Simulation summary

3R-stacked bilayer WS<sub>2</sub> (AbA BcB) (biaxial strain of +2%, stacking sequence read from the bottom up, capital letters denote anions) was studied in HSE06-D3(BJ) on r2SCAN+rVV10 geometries (remark: not checked against measurements), where its potential step ΔV (upper minus lower vacuum) equals -53.3 mV.
The reaction OH* + ethanedithiol → C2H5S2* + H2O (ethanedithiol = 1,2-ethanedithiol) on amorphous Al<sub>2</sub>O<sub>3</sub> with 7.2 OH/nm² (1.11 nm² periodic slab model) was studied in HSE06-D3(BJ)//r2SCAN+rVV10 (remark: r2SCAN+rVV10 missed its lab check on barriers; one patch of a glass that a learned potential made; the slab has a lower form), where its surface reaction barrier starting from the adsorbed state equals 0.51 eV and its energy of the transition state with respect to the separated reactants equals -0.60 eV.
Nb on Si's site in zinc-blende GeSi (space group F-43m) (ordered model, charge -1, 2 unpaired electrons, no free-carrier scattering, 1e20 defects/cm³, 300 K, relaxation-time approximation) was studied in r2SCAN + T-matrix and Boltzmann transport (remark: this method missed its lab check on dopants that give free carriers; leaves out scattering by the defect's spin or reorientation; the real, disordered material conducts heat much less well), where its phonon frequency at 50% cumulative lattice thermal conductivity equals 1.4 THz and its MFP at the 50% point of the phonon thermal conductivity accumulation function equals 670 nm.
Within DFT (PBEsol), a 5-atom Bi cluster on bare monoclinic HfO2(-111) (unreacted with the surface) (remark: the same calculation in r2SCAN+rVV10 missed its lab check) is found to have an energy of the heaped or upright form less the flat-lying form of -0.65 eV.
Within RPBE ΔSCF on r2SCAN+rVV10 geometries, a C atom (bonded to 3 H and C) of intact adsorbed EtCOOH on bare W(110) (coverage 0.88 per nm²) (remark: not checked against measurements) is found to have a shift in carbon 1s binding energy from that of C bonded to 3 H and C in propionic acid vapor, once the pre-adsorption surface work function is added of -1.57 eV.
In<sub>3</sub>Rh (space group P4<sub>2</sub>/mnm) (r2SCAN-relaxed structure) was studied in LAK + Boltzmann transport with a constant relaxation time (remark: the same calculation in r2SCAN missed its lab check on Hall coefficients for a constant mean free path; a component's sign depends on the scattering that is assumed), where its ordinary low-field Hall coefficient R<sub>H</sub> for B ∥ a at 295 K (negative for electrons) equals -3.92 ×10⁻¹⁰ m³/C, its low-field ordinary Hall coeff. (295 K, B ∥ c, n-type negative) equals -20.2 ×10⁻¹⁰ m³/C and its 295 K ordinary Hall coeff. (low field, avg. over directions, − for electrons, + for holes) equals -9.34 ×10⁻¹⁰ m³/C.
Within optB88-vdW//rev-vdW-DF2, the reaction cyclo[C(CC)CHCHCHCH]* → CHCHCHCHCCC* on Mo(110) (remark: the same calculation in rev-vdW-DF2 missed its lab check) is found to have an E<sub>a</sub> from the adsorbed reactant of 0.98 eV.
rutile TiO2 with 1 Hf for Ti in 8 formula units ((110) film clamped to the lattice of IrO2, space group Cm, the ideal rutile cell's axes a ≤ b, single domain at 0 K and fixed strain) was studied in DFT (LDA) (remark: the same calculation in r2SCAN+rVV10 missed its lab check; functionals give different space groups; for one orientation of the dopants; the cell is polar, so this may be a frozen ferroelectric's response; undoped rutile TiO2 comes out much too soft), where its average static permittivity ⟨ε<sub>s</sub>⟩ equals 225, its static out-of-plane permittivity equals 203, its zero-frequency relative permittivity along a equals 264, its b-axis static dielectric constant equals 264 and its total (ionic + electronic) dielectric constant in the c direction equals 147.
Within HSE06 on r2SCAN geometries, a Zn atom (bonded to 4 O at 1.95 to 2.11 Å) in amorphous Ga-Zn-O with Ga:Zn = 1:1 (defect-free quenched configuration #2) (remark: such values missed their lab check; a learned potential made the glass) is found to have a ⁶⁷Zn quadrupole coupling constant (C_Q) of -23.4 MHz.
Within r2SCAN on r2SCAN+rVV10 geometries, the reaction Si-O + H2O → Si-OH + H-O of one molecule with one Si-O bond in OSG (SiCOH) with one methyl group per Si atom (modeled as Si<sub>22</sub>C<sub>22</sub>O<sub>33</sub>H<sub>66</sub>) (scissile bond of 1.62 Å chosen to give a low-energy transition structure, attacked Si center bearing 3 O and 1 C, departing O 2-fold coordinated by Si with a bond angle of 152°) (remark: not checked against measurements; the glass is a bond-switching model) is found to have an energy of the unreacted molecule adjacent to the bond vs. the isolated molecule and guest-free glass of -0.10 eV.
Si on B's site next to a vacancy of B in BN (space group F-43m) (charge -1, Cs symmetry, atom: the defect's Si, with 4 N as neighbours) was studied in PBEsol at r2SCAN's lattice, where its highest single-atom vibrational wavenumber with all other atoms frozen equals 745 1/cm.
An O atom (neighbours Ga at 1.85 Å (which has 4 O), Ga at 1.93 Å (5 O), Zn at 2.12 Å (4 O), In at 2.25 Å (6 O); 3.6 Å from the defect) at an O vacancy (charge 0; the missing O was bonded to 2 In and 1 Ga; nearest metals In at 1.7 Å, In at 1.8 Å, Ga at 2.2 Å, Ga at 2.9 Å and In at 3.4 Å) in underdense amorphous InGaZnO<sub>4</sub> of density 5.24 g/cm³ was studied in LAK on r2SCAN geometries (remark: such values missed their lab check; a learned potential made the glass; the sign means little, as η is near 1), where its ¹⁷O QCC (C_Q) equals -2.79 MHz and its quadrupolar asymmetry parameter η<sub>Q</sub> equals 0.99.